Simulation summary

Compound, Symmetry, Functional, Shear modulus [GPa], Young's modulus [GPa], Poisson ratio, Density [g/cm³], Hydrostatic bulk modulus [GPa], Universal anisotropy index
Sc-Fe-Ru compound Sc2FeRu3, "R-3m, no. 166", r2SCAN meta-GGA, 53.6, 146, 0.36, 7.87, 178, 0.58
Mn4B2S6O25, "P-3, no. 147", r2SCAN+U, 32.8, 82.3, 0.25, 3.10, 55.3, 0.19
calcium niobium oxide (CaNb3O6), "Immm, no. 71", r2SCAN meta-GGA, 95.4, 244, 0.28, 5.65, 182, 0.25
tantalum indium carbide (Ta3InC), "Cmcm, no. 63", r2SCAN meta-GGA, 76.1, 202, 0.33, 13.9, 191, 0.63